First-principles data

TlGaTi4O10 (space group I4/m, No. 87); DFT (r2SCAN); ρ_calc 5.41 g/cm^3; energy relative to competing phases 11 meV atom⁻¹; E_coh per atom 6.15 eV per atom